r2SCAN+U predicts that Ni3La4O8 [I4/mmm, tetragonal] (at 600 kelvin) has a κL,a of 3.2 W/(m·K), a κL along b of 3.2 W/(m·K) and a lattice part of the thermal conductivity along c of 1.7 W/(m·K).

DFT-r2SCAN gives skutterudite Os4CeP12 (remark: may be too low, without LO-TO splitting) a maximum phonon wavenumber of 510 cm⁻¹.